First-principles data

1. 4H-silicon carbide, Er incorporated on the C sublattice, 4H polytype, quasi-cubic (k) C site, charge +3, Er relaxed off the site, like an interstitial beside a vacancy: PBEsol (partly with r2SCAN force constants) + T-matrix (remark: not checked against measurements; the defect's scattering is probably a little low; a charged defect's resonance can depend on the cell's size; from a small supercell, whose images affect the defect strongly; sensitive to a small gap between the defect's levels) ν_res, lowest resonant scattering frequency of phonons, sharp or broad, from phase shifts 2.5 THz
2. beta-Si3N4 (space group P6_3/m), P(N) defect, 6h N site, neutral, P relaxed off the site: r2SCAN + T-matrix (remark: not checked against measurements; this method makes the pure crystal's conductivity far too high) ν_res, lowest resonant scattering frequency of phonons, sharp or broad, from phase shifts 4.8 THz
3. diamond-cubic Ge (space group Fd-3m), Rh(Ge) defect, charge -1: r2SCAN + T-matrix (remark: not checked against measurements; rough, as its electronic state depends on the k-points) ν_res, lowest resonant scattering frequency of phonons, sharp or broad, from phase shifts 1.0 THz
4. alpha-Al2O3 (space group R-3c), P on O's site, charge +5, P relaxed off the site, like an interstitial beside a vacancy: r2SCAN + T-matrix (remark: not checked against measurements; the defect's scattering is probably a little low; a charged defect's resonance can depend on the cell's size) ν_res, lowest resonant scattering frequency of phonons, sharp or broad, from phase shifts 3.9 THz
5. zincblende Ge0.5Si0.5, Ir(Si) defect, ordered model, charge +1: r2SCAN + T-matrix (remark: not checked against measurements; the real, disordered material conducts heat much less well) ν_res, lowest resonant scattering frequency of phonons, sharp or broad, from phase shifts 2.1 THz
6. ZnInGaO4 (space group R3m), oxygen vacancies, ordered model, (1 Ga + 3 Zn)-coordinated O site, neutral: PBEsol (partly with r2SCAN force constants) + T-matrix (remark: not checked against measurements; the real, disordered material conducts heat much less well; a lower structure may have been missed; this charge state may not be the stable one) ν_res, lowest resonant scattering frequency of phonons, sharp or broad, from phase shifts 2.1 THz
7. BN (space group F-43m), interstitial O, charge +1, 1 unpaired electron: r2SCAN + T-matrix (remark: not checked against measurements; the defect's scattering is probably a little low; a charged defect's resonance can depend on the cell's size; leaves out scattering by the defect's spin or reorientation) ν_res, lowest resonant scattering frequency of phonons, sharp or broad, from phase shifts 10 THz
8. 2H-AlN, Zr(Al) defect, charge -1, 2 unpaired electrons: HSE06 (partly with r2SCAN force constants) + T-matrix (remark: not checked against measurements; the defect's scattering is probably a little low; a charged defect's resonance can depend on the cell's size; leaves out scattering by the defect's spin or reorientation; from a small supercell, whose images affect the defect strongly) ν_res, lowest resonant scattering frequency of phonons, sharp or broad, from phase shifts 4.1 THz
9. cubic ZnTe, H(i) defect, charge -1: PBEsol (partly with r2SCAN force constants) + T-matrix (remark: not checked against measurements; the defect's scattering is probably a little low; a charged defect's resonance can depend on the cell's size; rough, as an atom is too loosely held to be harmonic) ν_res, lowest resonant scattering frequency of phonons, sharp or broad, from phase shifts 0.74 THz
10. wurtzite GaN, Se(N) defect, charge +1: HSE06 (partly with r2SCAN force constants) + T-matrix (remark: not checked against measurements; the defect's scattering is probably a little low; a charged defect's resonance can depend on the cell's size) ν_res, lowest resonant scattering frequency of phonons, sharp or broad, from phase shifts 3.4 THz
11. alpha-Ga2O3, S(O) defect, neutral: HSE06 (partly with r2SCAN force constants) + T-matrix (remark: not checked against measurements) ν_res, lowest resonant scattering frequency of phonons, sharp or broad, from phase shifts 3.0 THz
12. diamond cubic Si (space group Fd-3m), I(Si) defect, charge +1: PBEsol (partly with r2SCAN force constants) + T-matrix (remark: not checked against measurements; rough, as its electronic state depends on the k-points) ν_res, lowest resonant scattering frequency of phonons, sharp or broad, from phase shifts 1.9 THz
13. tetragonal rutile SnO2, Sb(Sn) defect, charge +1: r2SCAN + T-matrix (remark: not checked against measurements; the defect's scattering is probably a little low; a charged defect's resonance can depend on the cell's size) ν_res, lowest resonant scattering frequency of phonons, sharp or broad, from phase shifts 7.6 THz
14. monoclinic ZrO2 (space group P2_1/c), F(O) defect, threefold O site, charge +1: r2SCAN + T-matrix (remark: not checked against measurements; the defect's scattering is probably a little low; a charged defect's resonance can depend on the cell's size; the host's anharmonic force constants fit less well than usual) ν_res, lowest resonant scattering frequency of phonons, sharp or broad, from phase shifts 9.7 THz
15. cubic GaAs, Ta(Ga) defect, charge +1, 1 unpaired electron: r2SCAN + T-matrix (remark: not checked against measurements; the defect's scattering is probably a little low; a charged defect's resonance can depend on the cell's size; leaves out scattering by the defect's spin or reorientation; the force constants are rough; sensitive to a small gap between the defect's levels) ν_res, lowest resonant scattering frequency of phonons, sharp or broad, from phase shifts 1.8 THz
16. cubic In2O3, oxygen vacancies, neutral: HSE06 (partly with r2SCAN force constants) + T-matrix (remark: not checked against measurements; a lower structure may have been missed; this charge state may not be the stable one) ν_res, lowest resonant scattering frequency of phonons, sharp or broad, from phase shifts 2.0 THz
17. wurtzite InN (space group P63mc), interstitial Fe, charge +2, 4 unpaired electrons: HSE06 (partly with r2SCAN force constants) + T-matrix (remark: not checked against measurements; the defect's scattering is probably a little low; a charged defect's resonance can depend on the cell's size; leaves out scattering by the defect's spin or reorientation) ν_res, lowest resonant scattering frequency of phonons, sharp or broad, from phase shifts 2.5 THz
18. periclase (MgO), Pd(Mg) defect, neutral, 2 unpaired electrons: PBEsol (partly with r2SCAN force constants) + T-matrix (remark: not checked against measurements; leaves out scattering by the defect's spin or reorientation) ν_res, lowest resonant scattering frequency of phonons, sharp or broad, from phase shifts 4.8 THz
19. zinc-blende BP (space group F-43m), interstitial Cu, charge +1: r2SCAN + T-matrix (remark: not checked against measurements) ν_res, lowest resonant scattering frequency of phonons, sharp or broad, from phase shifts 3.8 THz
20. zincblende AlP, F(P) defect, charge +2, F relaxed off the site: r2SCAN + T-matrix (remark: not checked against measurements; the defect's scattering is probably a little low; a charged defect's resonance can depend on the cell's size) ν_res, lowest resonant scattering frequency of phonons, sharp or broad, from phase shifts 6.6 THz
21. zincblende ZnSe, Si(Zn) defect, charge +2: r2SCAN + T-matrix (remark: not checked against measurements; the defect's scattering is probably a little low; a charged defect's resonance can depend on the cell's size) ν_res, lowest resonant scattering frequency of phonons, sharp or broad, from phase shifts 2.9 THz
22. AlSb (space group F-43m), O(Sb) defect, charge +1, O relaxed off the site: r2SCAN + T-matrix (remark: not checked against measurements; the defect's scattering is probably a little low; a charged defect's resonance can depend on the cell's size) ν_res, lowest resonant scattering frequency of phonons, sharp or broad, from phase shifts 3.1 THz
23. cubic BAs, Ni(B) defect, charge +1: r2SCAN + T-matrix (remark: not checked against measurements; rough, as its electronic state depends on the k-points) ν_res, lowest resonant scattering frequency of phonons, sharp or broad, from phase shifts 2.6 THz
24. zincblende InP, As(i) defect, neutral, 1 unpaired electron: r2SCAN + T-matrix (remark: not checked against measurements; leaves out scattering by the defect's spin or reorientation; its structure depends on the supercell's size) ν_res, lowest resonant scattering frequency of phonons, sharp or broad, from phase shifts 1.2 THz
25. C (space group Fd-3m), F on C's site, charge +2, 1 unpaired electron: r2SCAN + T-matrix (remark: not checked against measurements; leaves out scattering by the defect's spin or reorientation) ν_res, lowest resonant scattering frequency of phonons, sharp or broad, from phase shifts 8.8 THz
26. bromellite (BeO), B(O) defect, charge -3: r2SCAN + T-matrix (remark: not checked against measurements; the defect's scattering is probably a little low; a charged defect's resonance can depend on the cell's size) ν_res, lowest resonant scattering frequency of phonons, sharp or broad, from phase shifts 6.1 THz